DFT results

Task: estimate the PBEsol (partly with r2SCAN force constants) + T-matrix and Boltzmann transport result for In substituting for Ga (In_Ga) in monoclinic gallia (octahedral Ga site, neutral, 1e20 defects/cm³, averaged over directions) (remark: the same calculation in r2SCAN missed its lab check).
Answer: κ_lat at 300 K with the defects modeled as pure mass disorder 16.3 W/m·K and LTC at 300 K with the defect modelled solely by changes in interatomic force constants 16.2 W/m·K

Q: What does HSE06 (partly with r2SCAN force constants) + T-matrix and Boltzmann transport give for Pb on Ga's site in zinc-blende GaAs (F-43m) (charge +1, no free-carrier scattering) (remark: the same calculation in r2SCAN missed its lab check on dopants that give free carriers; the defect's scattering is probably a little low; from a small supercell, whose images affect the defect strongly)?
A: The lattice contribution to the thermal conductivity at 300 K with 1 × 10¹⁷ defects per cm³ is 46.1 W/m·K, the lattice thermal conductivity κL (300 K, 1e18 defects/cm³) is 45.0 W/m·K, the lattice thermal conductivity at 300 K for a defect concentration of 1 × 10¹⁹ cm⁻³ is 39.3 W/m·K, the κ_latt(300 K) at a defect concentration of 1×10²⁰ cm⁻³ is 25.5 W/m·K and the κph (T = 300 K, n_def = 1 × 10²¹ cm⁻³) is 10.4 W/m·K.

Task: estimate the HSE06 (partly with r2SCAN force constants) + T-matrix and Boltzmann transport result for Y on a lattice site (Y_Ge) in diamond-cubic germanium (charge -1, Y relaxed off the site, no free-carrier scattering, 1e20 defects/cm³) (remark: the same calculation in r2SCAN missed its lab check on dopants that give free carriers; from a small supercell, whose images affect the defect strongly; rough, as an atom is too loosely held to be harmonic).
Answer: lattice thermal conductivity κL at 300 K for a boundary mean free path of 20 nm 5.57 W/m·K, lattice thermal conductivity κL at 300 K for a boundary mean free path of 100 nm 9.03 W/m·K and lattice thermal conductivity κL at 300 K for a boundary mean free path of 1000 nm 12.6 W/m·K

Q: What does r2SCAN + T-matrix and Boltzmann transport give for La substituting for C (La_C) in zinc-blende silicon carbide (charge +3, La relaxed off the site, no free-carrier scattering) (remark: this method missed its lab check on dopants that give free carriers; the defect's scattering is probably a little low; may not be converged in the phonon mesh; rough, as it's largely extrapolated to long waves)?
A: The κph (T = 300 K, n_def = 1 × 10²¹ cm⁻³) is 40.1 W/m·K.

Q: What does PBEsol (partly with r2SCAN force constants) + T-matrix and Boltzmann transport give for B substituting for Be (B_Be) in wurtzite beryllia (P6_3mc) (charge +1, no free-carrier scattering, 1e20 defects/cm³, averaged over directions) (remark: the same calculation in r2SCAN missed its lab check on dopants that give free carriers; the defect's scattering is probably a little low)?
A: The LTC at 300 K with the defect modelled solely by changes in interatomic force constants is 273 W/m·K.

Q: What does PBEsol (partly with r2SCAN force constants) + T-matrix and Boltzmann transport give for Al on Hf's site in monoclinic HfO2 (P21/c) (charge -1, no free-carrier scattering, 1e20 defects/cm³, averaged over directions) (remark: the same calculation in r2SCAN missed its lab check on dopants that give free carriers; the defect's scattering is probably a little low; the host's anharmonic force constants fit less well than usual)?
A: The LTC at 300 K with the defect modelled solely by changes in interatomic force constants is 10.5 W/m·K.

Task: estimate the r2SCAN + T-matrix and Boltzmann transport result for a Cu interstitial defect (Cu_i) in hexagonal gallium(III) nitride (charge +1, no free-carrier scattering, averaged over directions) (remark: this method missed its lab check on dopants that give free carriers; the defect's scattering is probably a little low).
Answer: lattice contribution to the thermal conductivity at 300 K with 1 × 10¹⁷ defects per cm³ 240 W/m·K, lattice thermal conductivity κL (300 K, 1e18 defects/cm³) 234 W/m·K, lattice thermal conductivity at 300 K for a defect concentration of 1 × 10¹⁹ cm⁻³ 199 W/m·K, κ_latt(300 K) at a defect concentration of 1×10²⁰ cm⁻³ 108 W/m·K and κph (T = 300 K, n_def = 1 × 10²¹ cm⁻³) 41.8 W/m·K

Q: What does r2SCAN + T-matrix and Boltzmann transport give for Ta on Al's site in wurtzite AlN (P63mc) (neutral, 2 unpaired electrons, averaged over directions) (remark: this method missed its lab check; leaves out scattering by the defect's spin or reorientation)?
A: The lattice contribution to the thermal conductivity at 300 K with 1 × 10¹⁷ defects per cm³ is 340 W/m·K, the lattice thermal conductivity κL (300 K, 1e18 defects/cm³) is 316 W/m·K, the lattice thermal conductivity at 300 K for a defect concentration of 1 × 10¹⁹ cm⁻³ is 236 W/m·K, the κ_latt(300 K) at a defect concentration of 1×10²⁰ cm⁻³ is 104 W/m·K and the κph (T = 300 K, n_def = 1 × 10²¹ cm⁻³) is 26.9 W/m·K.

Task: estimate the PBEsol (partly with r2SCAN force constants) + T-matrix and Boltzmann transport result for N substituting for O (N_O) in rhombohedral indium gallium zinc oxide (R3m) (ordered model, (3 Ga + 1 Zn)-coordinated O site, charge -1, no free-carrier scattering, 1e20 defects/cm³, averaged over directions) (remark: the same calculation in r2SCAN missed its lab check on dopants that give free carriers; the defect's scattering is probably a little low; the real, disordered material conducts heat much less well).
Answer: LTC at 300 K with the defect modelled solely by changes in interatomic force constants 22.4 W/m·K

Task: estimate the r2SCAN + T-matrix and Boltzmann transport result for Cl substituting for P (Cl_P) in cubic gallium(III) phosphide (charge +2, no free-carrier scattering, 1e20 defects/cm³) (remark: this method missed its lab check on dopants that give free carriers; the defect's scattering is probably a little low).
Answer: lattice thermal conductivity κL at 300 K for a boundary mean free path of 20 nm 5.95 W/m·K, lattice thermal conductivity κL at 300 K for a boundary mean free path of 100 nm 11.7 W/m·K and lattice thermal conductivity κL at 300 K for a boundary mean free path of 1000 nm 20.6 W/m·K

Q: What does r2SCAN + T-matrix and Boltzmann transport give for Fe substituting for Al (Fe_Al) in alpha-aluminium oxide (R-3c) (neutral, 5 unpaired electrons, averaged over directions) (remark: this method missed its lab check; leaves out scattering by the defect's spin or reorientation)?
A: The lattice contribution to the thermal conductivity at 300 K with 1 × 10¹⁷ defects per cm³ is 39.5 W/m·K, the lattice thermal conductivity κL (300 K, 1e18 defects/cm³) is 39.5 W/m·K, the lattice thermal conductivity at 300 K for a defect concentration of 1 × 10¹⁹ cm⁻³ is 38.8 W/m·K, the κ_latt(300 K) at a defect concentration of 1×10²⁰ cm⁻³ is 34.6 W/m·K and the κph (T = 300 K, n_def = 1 × 10²¹ cm⁻³) is 22.9 W/m·K.

Task: estimate the r2SCAN + T-matrix and Boltzmann transport result for In substituting for Ge (In_Ge) in tetragonal germanium oxide (charge -1, no free-carrier scattering, 1e20 defects/cm³, averaged over directions) (remark: this method missed its lab check on dopants that give free carriers; the defect's scattering is probably a little low).
Answer: LTC at 300 K with the defect modelled solely by changes in interatomic force constants 45.3 W/m·K

Q: What does HSE06 (partly with r2SCAN force constants) + T-matrix and Boltzmann transport give for Sb substituting for Al (Sb_Al) in B3 aluminum arsenide (charge +2, no free-carrier scattering, 1e20 defects/cm³) (remark: the same calculation in r2SCAN missed its lab check on dopants that give free carriers; from a small supercell, whose images affect the defect strongly)?
A: The κ_lat at 300 K with the defects modeled as pure mass disorder is 41.1 W/m·K.

Task: estimate the r2SCAN + T-matrix and Boltzmann transport result for Zn on In's site in wurtzite InN (P63mc) (charge -1, no free-carrier scattering, averaged over directions) (remark: this method missed its lab check on dopants that give free carriers; the defect's scattering is probably a little low).
Answer: lattice contribution to the thermal conductivity at 300 K with 1 × 10¹⁷ defects per cm³ 118 W/m·K, lattice thermal conductivity κL (300 K, 1e18 defects/cm³) 117 W/m·K, lattice thermal conductivity at 300 K for a defect concentration of 1 × 10¹⁹ cm⁻³ 113 W/m·K, κ_latt(300 K) at a defect concentration of 1×10²⁰ cm⁻³ 87.3 W/m·K and κph (T = 300 K, n_def = 1 × 10²¹ cm⁻³) 41.0 W/m·K

Task: estimate the r2SCAN + T-matrix and Boltzmann transport result for a Cu interstitial defect (Cu_i) in rock-salt magnesia (charge +1, no free-carrier scattering) (remark: this method missed its lab check on dopants that give free carriers; the defect's scattering is probably a little low; may not be converged in the phonon mesh; rough, as an atom is too loosely held to be harmonic).
Answer: lattice contribution to the thermal conductivity at 300 K with 1 × 10¹⁷ defects per cm³ 53.7 W/m·K, lattice thermal conductivity κL (300 K, 1e18 defects/cm³) 53.2 W/m·K, lattice thermal conductivity at 300 K for a defect concentration of 1 × 10¹⁹ cm⁻³ 49.3 W/m·K, κ_latt(300 K) at a defect concentration of 1×10²⁰ cm⁻³ 33.5 W/m·K and κph (T = 300 K, n_def = 1 × 10²¹ cm⁻³) 12.1 W/m·K

Q: What does PBEsol (partly with r2SCAN force constants) + T-matrix and Boltzmann transport give for Ta on Si's site in β-Si3N4 (P63/m) (charge +1, no free-carrier scattering, 1e20 defects/cm³, averaged over directions) (remark: the same calculation in r2SCAN missed its lab check on dopants that give free carriers; the defect's scattering is probably a little low; this method makes the pure crystal's conductivity far too high)?
A: The lattice thermal conductivity κL at 300 K for a boundary mean free path of 20 nm is 16.2 W/m·K, the lattice thermal conductivity κL at 300 K for a boundary mean free path of 100 nm is 27.3 W/m·K and the lattice thermal conductivity κL at 300 K for a boundary mean free path of 1000 nm is 37.1 W/m·K.

Task: estimate the PBEsol (partly with r2SCAN force constants) + T-matrix and Boltzmann transport result for a Ni interstitial defect (Ni_i) in cubic carbon (Fd-3m) (neutral, 1e20 defects/cm³) (remark: the same calculation in r2SCAN missed its lab check; from a small supercell, whose images affect the defect strongly).
Answer: lattice thermal conductivity κL at 300 K for a boundary mean free path of 20 nm 59.1 W/m·K, lattice thermal conductivity κL at 300 K for a boundary mean free path of 100 nm 142 W/m·K and lattice thermal conductivity κL at 300 K for a boundary mean free path of 1000 nm 236 W/m·K

Task: estimate the HSE06 (partly with r2SCAN force constants) + T-matrix and Boltzmann transport result for Ge substituting for P (Ge_P) in zinc-blende aluminium phosphide (F-43m) (charge -1, no free-carrier scattering, 1e20 defects/cm³) (remark: the same calculation in r2SCAN missed its lab check on dopants that give free carriers; the defect's scattering is probably a little low).
Answer: LTC at 300 K with the defect modelled solely by changes in interatomic force constants 88.0 W/m·K

Task: estimate the PBEsol (partly with r2SCAN force constants) + T-matrix and Boltzmann transport result for P substituting for Sb (P_Sb) in zinc-blende aluminum antimonide (neutral, 1e20 defects/cm³) (remark: the same calculation in r2SCAN missed its lab check).
Answer: κ_lat at 300 K with the defects modeled as pure mass disorder 27.9 W/m·K and LTC at 300 K with the defect modelled solely by changes in interatomic force constants 33.8 W/m·K

Task: estimate the PBEsol (partly with r2SCAN force constants) + T-matrix and Boltzmann transport result for F substituting for N (F_N) in c-boron nitride (neutral, 1e20 defects/cm³) (remark: the same calculation in r2SCAN missed its lab check; from a small supercell, whose images affect the defect strongly; rough, as a distortion around the defect is nearly unstable).
Answer: κ_lat at 300 K with the defects modeled as pure mass disorder 814 W/m·K and LTC at 300 K with the defect modelled solely by changes in interatomic force constants 387 W/m·K

Q: What does PBEsol (partly with r2SCAN force constants) + T-matrix and Boltzmann transport give for Te substituting for P (Te_P) in ZB indium(III) phosphide (charge +1, no free-carrier scattering, 1e20 defects/cm³) (remark: the same calculation in r2SCAN missed its lab check on dopants that give free carriers; the defect's scattering is probably a little low)?
A: The LTC at 300 K with the defect modelled solely by changes in interatomic force constants is 29.4 W/m·K.

Q: What does HSE06 (partly with r2SCAN force constants) + T-matrix and Boltzmann transport give for Co on a lattice site (Co_Si) in silicon-I (charge +1, no free-carrier scattering, 1e20 defects/cm³) (remark: the same calculation in r2SCAN missed its lab check on dopants that give free carriers; from a small supercell, whose images affect the defect strongly)?
A: The κ_lat at 300 K with the defects modeled as pure mass disorder is 127 W/m·K and the LTC at 300 K with the defect modelled solely by changes in interatomic force constants is 114 W/m·K.